Computed values

Rh6VMg5 (Cmmm, No. 65), (010) slab, 12.9 Å thick by N12 -> surface energy per unit area 1.58 J/m²
U2Pt2In (P42/mnm) by GGA-PBEsol -> density of states within about 0.4 eV of the Fermi energy 2.064 states/eV per atom, electron spin polarization in an energy window around EF 45.64 %, largest atomic spin magnetic moment 1.507 Bohr magnetons
Hf3Pd2In3 (P-62m) by r²SCAN -> a 7.458 angstrom, cell length c 3.310 angstrom, theoretical density 11.38 g/cm^3, average nearest-neighbor distance ⟨dNN⟩ 2.842 angstrom, minimum distance between any two atoms 2.792 angstrom
Mo12Ir2PtAl (Pmm2), neutral Ir-on-Mo antisite (next to 4 Ir and 10 Mo), 32-atom cell by GGA-PBEsol -> density of states within about 0.4 eV of the Fermi energy 0.796 states/eV per atom